r2SCAN+rVV10 gives an F atom (bonded to S, and to Ni of the surface) of intact adsorbed SF4 on bare NiSi(010), in the setting Pnma, whose b is the shortest axis (coverage 0.89 per nm²) (remark: the thin slab distorts; the surface is metastable, as it has a lower form; at best metastable, as a reacted form is lower) a F–S bond length of 1.87 Å, an adsorbate–substrate bond distance d(F–Ni) of 2.05 Å and a height z (z = 0 at the top heavy atom of the adsorbate-free surface) of 1.7 Å.